First-principles data

LAK with a full core hole on r2SCAN geometries gives an O atom (neighbours Zn at 1.86 Å (which has 4 O), Zn at 1.90 Å (5 O), Zn at 1.92 Å (4 O)) in amorphous In-Ga-Zn oxide (In:Ga:Zn = 1:3:6) (defect-free, quenched sample 1, 1 eV broadening, energy scale calibrated to ZnO's measured peak) (remark: not checked against measurements; a learned potential made the glass) a σ_peak (O K-edge absorption, 1st of 3 peaks) of 0.90 Mb, an O K-edge absorption cross section at the 2nd of 3 peaks of 0.88 Mb and an O K-edge XANES peak cross-section (peak 3 of 3) of 0.47 Mb. r2SCAN with a full core hole predicts that an O atom (neighbours Ga at 1.88 Å (which has 4 O), Zn at 2.04 Å (4 O), Zn at 2.04 Å (5 O), In at 2.14 Å (5 O)) in amorphous InGaZnO4 (a-InGaZnO4) (sample 6, generated by quenching, no defect introduced, smeared by 1 eV, energy axis anchored to the peak position measured for ZnO) (remark: not checked against measurements; a learned potential made the glass) has a σ_peak (O K-edge absorption, 1st of 3 peaks) of 1.15 Mb, an O K-edge absorption cross section at the 2nd of 3 peaks of 0.89 Mb and an O K-edge XANES peak cross-section (peak 3 of 3) of 0.36 Mb. r2SCAN with a full core hole predicts that an O atom (neighbours Ga at 1.78 Å (which has 4 O), Ga at 1.85 Å (4 O), In at 2.16 Å (6 O); 2.92 Å from the defect) at an O vacancy (charge +2; the missing O was bonded to 1 In and 2 Ga; nearest metals Ga at 2.6 Å, In at 2.7 Å, Ga at 2.8 Å, Zn at 3.3 Å and Ga at 3.3 Å) in amorphous In-Ga-Zn-O (In:Ga:Zn = 2:1:2) (broadening of 1 eV, energy axis shifted so the ZnO peak matches experiment) (remark: not checked against measurements; a learned potential made the glass) has a σ_peak (O K-edge absorption, 1st of 2 peaks) of 0.83 Mb and an O K-edge absorption cross section at the 2nd of 2 peaks of 1.00 Mb. r2SCAN with a full core hole predicts that an O atom (neighbours Ga at 1.89 Å (which has 4 O), Zn at 1.97 Å (4 O), Ga at 2.01 Å (5 O), In at 2.23 Å (5 O); 3.13 Å from the defect) at an O vacancy (charge +2; the missing O was bonded to 2 In and 1 Zn; nearest metals In at 2.2 Å, In at 2.5 Å, Zn at 2.7 Å, Ga at 3.4 Å and Ga at 3.5 Å) in amorphous In-Ga-Zn-O (In:Ga:Zn = 1:3:2) (broadening of 1 eV, energy axis shifted so the ZnO peak matches experiment) (remark: not checked against measurements; a learned potential made the glass; includes a lasting rearrangement of the glass) has a σ_peak (O K-edge absorption, 1st of 2 peaks) of 1.15 Mb and an O K-edge absorption cross section at the 2nd of 2 peaks of 0.68 Mb. r2SCAN with half a core hole gives an O atom (neighbours Zn at 1.96 Å (which has 4 O), In at 2.10 Å (5 O), Ga at 2.14 Å (5 O), In at 2.16 Å (6 O)) in amorphous In-Ga-Zn-O (In:Ga:Zn = 1:2:1) (sample 2, generated by quenching, no defect introduced, smeared by 1 eV, energy axis anchored to the peak position measured for ZnO) (remark: not checked against measurements; a learned potential made the glass) a σ_peak (O K-edge absorption, 1st of 2 peaks) of 1.04 Mb and an O K-edge absorption cross section at the 2nd of 2 peaks of 1.05 Mb. r2SCAN with a full core hole predicts that an O atom (neighbours Zn at 1.98 Å (which has 5 O), Zn at 2.06 Å (4 O), In at 2.13 Å (5 O), In at 2.17 Å (6 O)) in amorphous In-Ga-Zn-O (In:Ga:Zn = 5:1:3) (sample 1, generated by quenching, no defect introduced, smeared by 1 eV, energy axis anchored to the peak position measured for ZnO) (remark: not checked against measurements; a learned potential made the glass) has a σ_peak (O K-edge absorption, 1st of 3 peaks) of 1.13 Mb, an O K-edge absorption cross section at the 2nd of 3 peaks of 1.00 Mb and an O K-edge XANES peak cross-section (peak 3 of 3) of 0.58 Mb. LAK with a full core hole on r2SCAN geometries predicts that an O atom (neighbours Ga at 1.86 Å (which has 4 O), In at 2.09 Å (6 O), In at 2.15 Å (6 O); 3.41 Å from the defect) at an O vacancy (charge +2; the missing O was bonded to 3 In and 1 Ga; nearest metals In at 2.4 Å, In at 2.4 Å, In at 2.7 Å, Ga at 3.0 Å and Ga at 3.5 Å) in a-In-Ga-O (cation ratio In:Ga = 3:1) (broadening of 1 eV, energy axis shifted so the ZnO peak matches experiment) (remark: not checked against measurements; a learned potential made the glass; includes a lasting rearrangement of the glass) has a σ_peak (O K-edge absorption, 1st of 2 peaks) of 1.01 Mb and an O K-edge absorption cross section at the 2nd of 2 peaks of 0.84 Mb. LAK with a full core hole on r2SCAN geometries predicts that an O atom (neighbours Ga at 2.05 Å (which has 6 O), In at 2.13 Å (6 O), In at 2.15 Å (5 O), In at 2.19 Å (6 O)) in amorphous In-Ga-Zn-O (In:Ga:Zn = 10:1:1) (sample 3, generated by quenching, no defect introduced, smeared by 1 eV, energy axis anchored to the peak position measured for ZnO) (remark: not checked against measurements; a learned potential made the glass) has a σ_peak (O K-edge absorption, 1st of 3 peaks) of 0.99 Mb, an O K-edge absorption cross section at the 2nd of 3 peaks of 0.75 Mb and an O K-edge XANES peak cross-section (peak 3 of 3) of 0.75 Mb. r2SCAN with half a core hole gives an O atom (neighbours Ga at 1.86 Å (which has 4 O), Zn at 1.99 Å (4 O), Zn at 2.00 Å (5 O), In at 2.42 Å (6 O); 2.08 Å from the defect) at an O vacancy (charge +2; the missing O was bonded to 2 In and 2 Zn; nearest metals Zn at 2.3 Å, In at 2.4 Å, Zn at 2.5 Å, In at 2.6 Å and Zn at 3.0 Å) in amorphous In-Ga-Zn-O (In:Ga:Zn = 5:1:6) (broadening of 1 eV, energy axis shifted so the ZnO peak matches experiment) (remark: not checked against measurements; a learned potential made the glass) a σ_peak (O K-edge absorption, 1st of 3 peaks) of 1.23 Mb, an O K-edge absorption cross section at the 2nd of 3 peaks of 0.90 Mb and an O K-edge XANES peak cross-section (peak 3 of 3) of 0.58 Mb. r2SCAN with a full core hole gives an O atom (neighbours Ga at 1.83 Å (which has 4 O), Ga at 1.99 Å (5 O), Ga at 2.09 Å (5 O), Ga at 2.09 Å (5 O)) in amorphous Ga2O3 (a-Ga2O3) (sample 3, generated by quenching, no defect introduced, smeared by 1 eV, energy axis anchored to the peak position measured for ZnO) (remark: not checked against measurements; a learned potential made the glass) a σ_peak (O K-edge absorption, 1st of 2 peaks) of 1.28 Mb and an O K-edge absorption cross section at the 2nd of 2 peaks of 0.97 Mb. r2SCAN with half a core hole gives an O atom (neighbours Zn at 1.92 Å (which has 4 O), Ga at 1.96 Å (5 O), Zn at 1.96 Å (5 O), Zn at 2.24 Å (5 O)) in amorphous In-Ga-Zn-O (In:Ga:Zn = 1:1:4) (sample 1, generated by quenching, no defect introduced, smeared by 1 eV, energy axis anchored to the peak position measured for ZnO) (remark: not checked against measurements; a learned potential made the glass) a σ_peak (O K-edge absorption, 1st of 3 peaks) of 1.20 Mb, an O K-edge absorption cross section at the 2nd of 3 peaks of 1.10 Mb and an O K-edge XANES peak cross-section (peak 3 of 3) of 0.52 Mb. LAK with a full core hole on r2SCAN geometries predicts that an O atom (neighbours Ga at 1.87 Å (which has 4 O), Ga at 1.88 Å (4 O), Zn at 2.10 Å (5 O)) in amorphous In-Ga-Zn-O (In:Ga:Zn = 2:2:1) (sample 2, generated by quenching, no defect introduced, smeared by 1 eV, energy axis anchored to the peak position measured for ZnO) (remark: not checked against measurements; a learned potential made the glass) has a σ_peak (O K-edge absorption, 1st of 2 peaks) of 1.17 Mb and an O K-edge absorption cross section at the 2nd of 2 peaks of 0.93 Mb. r2SCAN with a full core hole gives an O atom (of a hydroxyl; neighbours In at 2.20 Å (which has 6 O), Zn at 2.23 Å (4 O), In at 2.33 Å (6 O); H at 0.974 Å; 0.97 Å from the defect) at interstitial H (charge +1; as a hydroxyl; nearest metals In at 2.6 Å, Zn at 2.6 Å, In at 2.7 Å, In at 2.8 Å and Ga at 3.2 Å) in amorphous In-Ga-Zn-O (In:Ga:Zn = 4:1:1) (broadening of 1 eV, energy axis shifted so the ZnO peak matches experiment) (remark: not checked against measurements; a learned potential made the glass) a σ_peak (O K-edge absorption, 1st of 3 peaks) of 1.56 Mb, an O K-edge absorption cross section at the 2nd of 3 peaks of 0.74 Mb and an O K-edge XANES peak cross-section (peak 3 of 3) of 0.42 Mb. r2SCAN with half a core hole gives an O atom (neighbours Zn at 1.80 Å (which has 3 O), In at 2.07 Å (6 O), In at 2.14 Å (6 O)) in amorphous In-Ga-Zn oxide (In:Ga:Zn = 4:2:3) (defect-free, quenched sample 1, 1 eV broadening, energy scale calibrated to ZnO's measured peak) (remark: not checked against measurements; a learned potential made the glass) a σ_peak (O K-edge absorption, 1st of 3 peaks) of 1.50 Mb, an O K-edge absorption cross section at the 2nd of 3 peaks of 0.74 Mb and an O K-edge XANES peak cross-section (peak 3 of 3) of 0.46 Mb. LAK with a full core hole on r2SCAN geometries gives an O atom (neighbours Zn at 2.00 Å (which has 3 O), In at 2.06 Å (5 O), In at 2.11 Å (5 O); 2.92 Å from the defect) at an O vacancy (charge 0; the missing O was bonded to 3 In and 1 Zn; nearest metals Zn at 1.8 Å, In at 1.9 Å, In at 2.1 Å, In at 2.2 Å and In at 3.6 Å) in amorphous In-Ga-Zn oxide (In:Ga:Zn = 2:1:1) (1 eV broadening, energy scale calibrated to ZnO's measured peak) (remark: not checked against measurements; a learned potential made the glass; includes a lasting rearrangement of the glass) a σ_peak (O K-edge absorption, 1st of 5 peaks) of 0.70 Mb, an O K-edge absorption cross section at the 2nd of 5 peaks of 0.69 Mb, an O K-edge XANES peak cross-section (peak 3 of 5) of 0.69 Mb, an absolute height of the 4th of 5 oxygen K-edge XAS peaks of 0.42 Mb and an absolute height of the 5th of 5 oxygen K-edge XAS peaks of 0.47 Mb. r2SCAN with half a core hole predicts that an O atom (neighbours Zn at 1.97 Å (which has 4 O), Zn at 2.00 Å (4 O), Zn at 2.01 Å (4 O), Zn at 2.03 Å (4 O)) in amorphous In-Ga-Zn-O (In:Ga:Zn = 1:1:2) (sample 3, generated by quenching, no defect introduced, smeared by 1 eV, energy axis anchored to the peak position measured for ZnO) (remark: not checked against measurements; a learned potential made the glass) has a σ_peak (O K-edge absorption, 1st of 2 peaks) of 1.56 Mb and an O K-edge absorption cross section at the 2nd of 2 peaks of 0.70 Mb. LAK with a full core hole on r2SCAN geometries gives an O atom (neighbours Zn at 2.00 Å (which has 4 O), Zn at 2.06 Å (4 O), In at 2.16 Å (6 O), In at 2.32 Å (5 O)) in a-In-Zn-O (cation ratio In:Zn = 1:1) (sample 2, generated by quenching, no defect introduced, smeared by 1 eV, energy axis anchored to the peak position measured for ZnO) (remark: not checked against measurements; a learned potential made the glass) a σ_peak (O K-edge absorption, 1st of 3 peaks) of 0.93 Mb, an O K-edge absorption cross section at the 2nd of 3 peaks of 1.02 Mb and an O K-edge XANES peak cross-section (peak 3 of 3) of 0.57 Mb. r2SCAN with a full core hole predicts that an O atom (neighbours Ga at 1.95 Å (which has 5 O), In at 2.05 Å (5 O), In at 2.15 Å (6 O), In at 2.35 Å (4 O); 2.9 Å from the defect) at an O vacancy (charge 0; the missing O was bonded to 3 In and 1 Zn; nearest metals Zn at 1.6 Å, In at 1.9 Å, In at 2.5 Å, In at 2.9 Å and In at 3.1 Å) in amorphous In-Ga-Zn oxide (In:Ga:Zn = 3:1:2) (1 eV broadening, energy scale calibrated to ZnO's measured peak) (remark: not checked against measurements; a learned potential made the glass; it may ionize in a larger cell) has a σ_peak (O K-edge absorption, 1st of 4 peaks) of 0.85 Mb, an O K-edge absorption cross section at the 2nd of 4 peaks of 0.84 Mb, an O K-edge XANES peak cross-section (peak 3 of 4) of 0.72 Mb and an absolute height of the 4th of 4 oxygen K-edge XAS peaks of 0.41 Mb.